Calculations on Ta2Mo3 (space group R-3m) with DFT-r2SCAN yield a heat of formation of -0.2 eV atom⁻¹.
With r2SCAN+D3(BJ)-ATM, we obtain for WTiSn2S8 (space group C2/m) a heat of formation of -0.8 eV atom⁻¹.
Calculations on GaInSc$_{3}$N$_{5}$ (space group R3m) with MS1 yield a heat of formation of -1.1 eV atom⁻¹.
With MS-B86bl, we obtain for ZnNiPtHf (space group F$\bar{4}$3m) a heat of formation of -0.7 eV atom⁻¹.
With DFT-HSE06, we obtain for CuRu$_{2}$Hf$_{3}$ (space group P4/mmm) a heat of formation of -0.7 eV atom⁻¹.
With optB88-vdW, we obtain for Mg3CuNi2In3 (space group P-62m) a heat of formation of -0.1 eV atom⁻¹.
With MACE-MPA-0 (machine-learned potential), we obtain for ZnMoNb$_{2}$ (space group P4/mmm) a heat of formation of -0.1 eV atom⁻¹.
Calculations on MgSrCu2 (space group P63/mmc) with DFT-PBEsol yield a heat of formation of 0.0 eV atom⁻¹.
Calculations on WRb$_{3}$S$_{4}$ (space group I$\bar{4}$3m) with DFT (LDA) yield a heat of formation of -1.0 eV atom⁻¹.
Calculations on AgPt$_{2}$Mo (space group P4/mmm) with MS-B86bl (remark: doubtful: it includes the strain energy of another functional's geometry) yield a heat of formation of -0.3 eV atom⁻¹.
With DFT-HSE06, we obtain for Cu$_{2}$Mg$_{2}$Ca$_{3}$As$_{4}$ (space group P$\bar{3}$m1) a heat of formation of -1.0 eV atom⁻¹.
With DFT-HSE06, we obtain for HgMg$_{3}$O$_{4}$ (space group P4/mmm) (remark: doubtful: it includes the strain energy of another functional's geometry) a heat of formation of -2.0 eV atom⁻¹.